Simulation summary

carbon (Fd-3m), Cl on a lattice site, overall spin moment 2 μB when the defect charge is +1, 3 μB when it is 0
functional: DD-r2SCAN
remark: the spin is unsure; from an extrapolated curve; such barriers missed their lab check, and real ones can be far lower
classical electron capture barrier at charge +1 from the configuration coordinate diagram: 1.44 eV

4H-silicon carbide, Fe atom occupying a C lattice site, 4H polytype, quasi-cubic (k) C site, charge state +1, 1 unpaired electron, Fe relaxed off-site into an interstitial-beside-vacancy configuration, no free-carrier scattering, 1×10²⁰ cm⁻³, direction-averaged
functional: r2SCAN + T-matrix and Boltzmann transport
remark: this method missed its lab check on dopants that give free carriers; the defect's scattering is probably a little low; leaves out scattering by the defect's spin or reorientation; may not be converged in the phonon mesh
reduction in lattice thermal conductivity at 300 K: 66 %
Δ(1/κ) at 300 K: 4.5 m K/kW

cubic SrTiO3 (Pm-3m) with H on 2.08% of the O sites (1.0×10²¹ cm⁻³), periodic array of neutral dopants, at the undoped r2SCAN lattice
functional: r²SCAN
remark: not checked against measurements
average linear lattice expansion if the cell were free to relax: 0.030 %
dopant-induced linear strain normalized to dopant density: 0.29 Å³
calculated Eg(strained) − Eg(unstrained) for the dopant-induced lattice strain alone: -0.002 eV

HfO2 on InGa3Zn2O8 (both amorphous), Ga vacancy with added H (charge +1; spin moment 1 μB; 1.4 Å into the amorphous InGa3Zn2O8 from the interface; nearest its centre are In at 0.9 Å, O at 1.3 Å and H at 1.9 Å) in a stack
functional: PBEsol on HSE06 geometries
remark: atoms' shifts narrowly missed their lab check; one small model of the interface; includes a wider rearrangement of the stack; atoms move off their sites; the passivant doesn't stay bonded at the defect
defect-induced ΔEB(Zn 2p) (initial state, one atom 3.4 Å from the defect center, higher of 2 distinct values there): 0.23 eV
initial-state O 1s binding energy shift due to the defect, for a single atom 3.6 Å from the defect centre: -0.67 eV
initial-state O 1s binding energy shift due to the defect, for a single atom 3.7 Å from the defect centre: -0.02 eV
initial-state Ga 2p binding energy shift due to the defect, for a single atom 4.6 Å from the defect centre: -0.21 eV
initial-state O 1s binding energy shift due to the defect, for a single atom 4.6 Å from the defect centre: 0.02 eV
initial-state In 3d binding energy shift due to the defect, for a single atom 4.7 Å from the defect centre: 0.10 eV

InGaZnO4 (P2/m), Ga on Zn's site next to Zn on Ga's site, with its cations ordered, net spin 1 μB at charge +1 and 0 μB at charge 0, in a metastable form at charge 0
functional: HISS
remark: this method missed its lab check
E(+/0) - E_VBM: 0.78 eV
E_CBM - E(+/0): 3.26 eV

silicon, Zn on a lattice site adjacent to Sb on a lattice site, overall spin moment 1 μB when the defect charge is 0, 0 μB when it is -1
functional: HISS + one-dimensional multiphonon theory with HSE06 coupling
remark: from an extrapolated curve; other routes probably dominate; such values missed their lab check badly, and real capture can be far faster
σn (direct multiphonon, 300 K, q = 0): 1.8e-23 cm²
direct multiphonon hole capture cross-section at 300 K, charge state -1: 4.9e-15 cm²

amorphous indium gallium zinc oxide with an atomic ratio of In:Ga:Zn = 2:3:1, H atom (neighbours Ga at 1.62 Å (which has 4 O), In at 2.27 Å (5 O); nearest O at 2.55 and 2.62 Å) at an O vacancy holding one H (charge -1; as H on metal; the missing O was bonded to 2 In and 2 Ga; nearest metals Ga at 1.8 Å, In at 2.4 Å, Ga at 2.5 Å, In at 3.1 Å and In at 3.3 Å)
functional: HSE06 on r2SCAN geometries
remark: such values missed their lab check, which had only other elements; a learned potential made the glass; it may ionize in a larger cell; metals trap two of the electrons, and in HSE06 such forms are almost never as stable as charge +1
C_Q (e²qQ/h) of ²H: 0.064 MHz
η (EFG): 0.18

the reaction Ru(acac)2(CO)2* → Ru(acac)(CO)2* + acac* on Ru(0001) precovered with 7.5 O per nm², 1.59 nm² cell, acac: acetylacetonate
functional: harmonic transition-state theory on rev-vdW-DF2
remark: this method missed its lab check on clean surfaces' barriers; any barrier to entering the layer is left out; only an estimate, as no saddle converged; may be too fast, as any rise to the separated fragments isn't counted
log10 of the reactive sticking coefficient at 300 °C, neglecting site blocking by the layer: 0.0

clean Cu(110) surface after addition of 1.4 H/nm², recoil ejection of CuH from the surface, CuH with its shared ligands kicked outward normal to the surface, its Cu bonded to 7 surface Cu atoms and its H atoms making 2 bonds to surface Cu, Cu 0.51 Å under the uppermost atom, 0.72 nm², 0 K, one run at 4.787 eV recoil
functional: r2SCAN molecular dynamics
surface-normal KE of CuH at 13.99 fs: 4.26 eV
surface-normal KE of CuH at 29.39 fs: 3.51 eV
surface-normal KE of CuH at 44.79 fs: 2.67 eV
surface-normal KE of CuH at 64.16 fs: 1.92 eV
surface-normal KE of CuH at 88.36 fs: 1.27 eV
surface-normal KE of CuH at 115.86 fs: 0.85 eV

bare hexagonal La2O3(0001) surface, surface O atom (bonded to 4 La; 1.0 Å below the adsorbate-free surface's top heavy atom) beside reacted Si2H6 (split into SiH3 (on O) and SiH3 (on La)), coverage = 0.83/nm2
functional: r2SCAN+rVV10
remark: other products may be lower
shortest O-La bond distance: 2.34 Å
d_max(O–La): 2.50 Å

clean cobalt (0001) surface, ordered monolayer of the carboxylic acid C19H38O2 (R-COOH → RCOO* + ½ H2, R = octadecyl), coverage 5.44 molecules nm⁻², 2 per surface cell
functional: r2SCAN+rVV10 on rev-vdW-DF2 geometries
remark: this kind of calculation missed its lab check; such changes were mostly too negative
work function difference (coated minus uncoated): -1.61 eV

gas-phase ion-pair formation e⁻ + ScEt2(OH) → ScEt(OH)⁺ + C2H5⁻ + e⁻
functional: ωB97M-V//ωB97X-D3(BJ)
remark: not checked against measurements
thermodynamic energy threshold E_thr at 0 K: 8.65 eV

nitrogen incorporated in place of oxygen in an amorphous In-Zn-O network (In-to-Zn ratio of 1 to 2), on the oxygen site formerly bound to zinc at 2.00 and 2.09 Å and to indium at 2.08 and 2.09 Å
functional: HISS
remark: a learned potential made the glass; not checked against measurements, and a related check on crystals missed; a single hole may be bound too weakly; one site in one model; may include the glass's own relaxation; includes a lasting rearrangement of the glass; a lower form of another sort isn't counted
effective U of the defect: -0.77 eV

amorphous indium gallium zinc oxide with an atomic ratio of In:Ga:Zn = 3:1:1, O atom (bonded to 2 In and 2 Ga; 3.01 Å from the defect) at an O vacancy holding two H (charge +2; as one H on metal and a hydroxyl; the missing O was bonded to 2 In and 1 Ga; nearest metals Ga at 1.7 Å, In at 2.3 Å, In at 2.9 Å, In at 3.3 Å and Zn at 3.4 Å)
functional: HSE06 on r2SCAN geometries
remark: such values missed their lab check; a learned potential made the glass; includes a lasting rearrangement of the glass
¹⁷O quadrupolar coupling constant C_Q: 4.76 MHz

TaN(0001) (θ phase), NH-terminated with every next-layer N site filled by NH, reaction N-Ta(NMe2)4* + N → N-Ta(NMe2)3(NMeCH2)* + NH (hydrogen abstraction by a radical; following N-H* + Ta(NMe2)5 → N-Ta(NMe2)4* + HNMe2; the grafted Ta is bonded to one N of the surface), slab model with a 0.89 nm² lateral cell
functional: r2SCAN+rVV10
remark: its electronic state is in doubt
ΔE_ZPE of the TS with respect to the separated reactants: -0.16 eV
ΔE_ZPE of adsorption, prior to reaction: 0.02 eV
difference in zero-point energy between the separated products and the separated reactants (products minus reactants): -0.14 eV

gas-phase protolysis NbH3Cp2 + CH3OH → NbH2(CH3O)Cp2 + H2
functional: PW6B95-D3(BJ)//ωB97X-D3(BJ)
remark: the same calculation in ωB97M-V missed its lab check on activation energies
ΔH‡(298 K) relative to separated reactants on the singlet surface: 134.9 kJ/mol